BFe$_6$GeSi [P$\bar{6}$]
functional: DFT (PBEsol)
magnetic moment: 1.36 μB per atom

Co$_2$PtTi [P4/mmm], -0.75% biaxial strain in the (001) plane
functional: DFT (PBEsol)
remark: doubtful: the cells may be in different spin or electronic states, so their differences needn't come from the stated change
magnetic moment: 0.00 μB per atom

MoP$_4$TaTi$_2$ [Pmm2]
functional: PET-OMat-S (machine-learned potential)
volume: 15.3 Å³ per atom

VZn$_5$ [Cmmm]
functional: DFT (PBEsol)
volume: 13.6 Å³ per atom